Calculated properties

When silicon-site zinc in 4H-silicon carbide (space group P6₃mc) (4H polytype, charge 0, spin 1, on the hexagonal site of Si, about Cs symmetry, nucleus: Zn with 4 C at 1.96 to 2.12 Å, part of the defect, 2.12 Å from the atom with the most spin) is calculated with DD-PBE0 on HSE06 geometries, the ⁶⁷Zn quadrupolar coupling constant C_Q is -40.8 MHz and the spin density integrated over the atom's Voronoi cell is 0.155 electrons.
When the reaction Al(CH3CH(CH3)O)(C2H5)* → Al(CH3CH(CH3)O)* + C2H5* on Al-terminated γ-TiAl(110) is calculated with RPBE//rev-vdW-DF2 (remark: this method puts whole depositions too far uphill), the energy change of the surface reaction, each species adsorbed on its own is 0.59 eV.